Simulation summary

CdCl4Ti2 (C2/m, monoclinic)
functional: GGA-PBEsol
ρ_calc: 3.466 g/cm³
mean NN distance: 2.532 Å
cell parameter a: 18.45 Å
length of lattice vector b: 3.140 Å
c: 5.807 Å
β (conventional cell): 94.64 deg

BiSbSe3 (Cm, monoclinic)
functional: GGA-PBEsol
cell volume per atom: 29 Å3/atom

ordered Al0.5In0.5SiO3 (P312, trigonal)
functional: LDA
cell volume per atom: 13 Å3/atom

ordered Hg0.75Zn0.25Se (Amm2, orthorhombic)
functional: MACE-MPA-0 (machine-learned potential)
bulk modulus: 42 GPa

anorpiment (As2S3) (P-1, triclinic), pressurized to 2 GPa
functional: r2SCAN+D3(BJ)
strong-absorption onset (α = 10 μm⁻¹): 2.637 eV
R(589 nm): 28.39 %
index of refraction at 589 nm: 3.281
Im(ñ) at 589 nm: 0.026
index of refraction at 193 nm: 1.925
Im(ñ) at 193 nm: 2.088
experiment: As2S3 (amorphous) at ambient pressure: refractive index 2.4 (at 2000 nm)

TaNbCo3Ni3 (Amm2)
functional: r²SCAN
ΔH_f: -0.2 eV/atom

SeTeTi (P-3m1, trigonal)
functional: r2SCAN+rVV10
ΔH_f: -1.1 eV/atom

ordered AsGaS1.5Te1.5 (R3m, rhombohedral), under biaxial strain of +1% in the (0001) plane
functional: HSE
theoretical band gap E_g: 0.0 eV

F6MnNa2 (P-31m, trigonal), ↑↓↑↓ spin stacking of (0001) planes
functional: r2SCANh
total magnetic moment per atom: 0.0 μB/atom

FeLa2Rh4Sb3 (P-4m2, tetragonal), lattice parameters set to La2Rh4FeAs3 values
functional: PBEsol+DMFT
largest lasting magnetic moment of any d shell in the paramagnetic regime: 2.502 Bohr magnetons
maximum equal-time d-shell moment: 2.727 Bohr magnetons

ordered AlP0.2As0.4Sb0.4 (I-4m2, tetragonal)
functional: GGA-PBEsol
C13: 49.70 GPa
C33: 96.57 GPa
C44: 44.65 GPa
isotropic Poisson ratio (VRH): 0.273
estimated Vickers hardness (empirical correlation): 5.313 GPa
speed of sound (longitudinal, polycrystalline): 5.487 km/s

Mn3As2O8 (P-1)
functional: MACE-MPA-0 (machine-learned potential)
remark: not the ground state
shear modulus (VRH average): 23.45 GPa
VRH-averaged elastic modulus E: 61.94 GPa
isotropic Poisson ratio (VRH): 0.321
speed of sound (longitudinal, polycrystalline): 4.676 km/s
isotropic aggregate V_S: 2.404 km/s
Debye temperature from elastic constants: 333.1 K